DFT results

Compound	Space group	Case	Theory	Remark	Result
In5AlP5Sb	Pmm2	-	GLLB-SC	doubtful	m_h* (harmonic average over directions) 0.379 mₑ
TiFeB2	P21/c, monoclinic	-	DFT-r2SCAN	-	E_form -0.5 eV/atom
FeNi2Al4	I4/mmm, tetragonal	-	vdW-DF	-	net spin moment 0.2 μ_B/atom
Bi6Se4S2Te3	P-1, triclinic	-	PET-MAD-S 1.6+D3(BJ) (machine-learned potential)	-	wavenumber of the lowest-lying optical phonon at the Brillouin zone centre (negative if imaginary) 42.50 cm^-1
Ni3Si	Pm-3m	+1% biaxial strain in the (110) plane	DFT-PBEsol	-	DOS near E_F (about ±0.2 eV) 0.563 states/eV per atom; Fermi velocity averaged over the Fermi surface 1.487 10⁵ m/s; strain energy 2.926 meV per atom; mean in-plane stress σ_∥ (positive = tensile) 4.456 GPa
V2W4C3N3	P3m1	-	DFT-PBEsol	-	elastic stiffness constant C33 853.1 GPa; elastic stiffness constant C44 231.1 GPa; Poisson's ratio (Voigt–Reuss–Hill average) 0.227; longitudinal sound speed in the polycrystalline material 7.371 km s⁻¹; v_t (polycrystal) 4.378 km s⁻¹; elastic-constant Debye temperature T_D 676.4 K
Mg2Gd3Cd	Cmmm, orthorhombic	-	PET-OMat-S (machine-learned potential)	-	bulk modulus 40 GPa
Ge3Cl2Br4	P-3m1, trigonal	+1.2% isotropic strain within the (0001) plane	rev-vdW-DF2	-	V/N 29 Å³ per atom
SrAu4Bi4	I4/m, tetragonal	-	DFT-r2SCAN	-	DOS near E_F (about ±0.2 eV) 0.337 states/eV per atom; Voigt–Reuss–Hill shear modulus 10.87 GPa; E_VRH 30.23 GPa; elastic stiffness constant C11 56.94 GPa; elastic stiffness constant C12 30.16 GPa; elastic stiffness constant C13 42.70 GPa
SrMg2Cd6	Immm, orthorhombic	-	DFT-PBEsol	-	calculated energy band gap 0.0 eV
Ga2AlBN4	P-6m2, hexagonal	-	RPA@r²SCAN	-	E_form -0.3 eV/atom
Sn2H2Cl4	P21/c, monoclinic	-	GW (G₀W₀@r²SCAN)	-	calculated minimum direct energy gap 5.610 eV